formula	theory	remark	result
amorphous Sn51Zn22W20Ga7 oxide	r²SCAN+rVV10	a learned potential made the glass	density 6.393 g/cm³; Young's modulus 99.4 GPa; mean coordination of the cations 5.34; mean bond length 1.999 Å; formation energy -1.86 eV/atom
amorphous Ge47As14Te31Se8	r²SCAN+rVV10	a learned potential made the glass	density 5.194 g/cm³; Young's modulus 30.0 GPa; mean coordination 3.09; mean bond length 2.579 Å; formation energy 0.0521 eV/atom
a-(SiO2)0.773(Al2O3)0.227	a learned potential	-	density 2.374 g/cm³; number density 70.97 atoms/nm³; mean coordination of the cations 4.065
a-(Al2O3)0.417(Sc2O3)0.25(SiO2)0.333	a learned potential	-	density 3.039 g/cm³; number density 81.77 atoms/nm³; mean coordination of the cations 4.758
a-Ga25Ge25Se50 (at.%)	r²SCAN+rVV10	a learned potential made the glass	density 4.845 g/cm³; Young's modulus 41.4 GPa; mean coordination 3.23; mean bond length 2.478 Å; formation energy -0.353 eV/atom
a-(Al2O3)0.449(HfO2)0.551	r²SCAN+rVV10	a learned potential made the glass	density 6.064 g/cm³; Young's modulus 160 GPa; mean coordination of the cations 5.29; mean bond length 1.945 Å; formation energy -3.43 eV/atom
a-(SiO2)0.758(Ta2O5)0.211(Al2O3)0.031	a learned potential	-	density 3.823 g/cm³; number density 63.34 atoms/nm³; mean coordination of the cations 4.393
a-(SiO2)0.706(Na2O)0.176(ZrO2)0.118	r²SCAN+rVV10	a learned potential made the glass	density 2.699 g/cm³; Young's modulus 64.0 GPa; mean coordination of the cations 4.58; mean bond length 1.971 Å; formation energy -2.92 eV/atom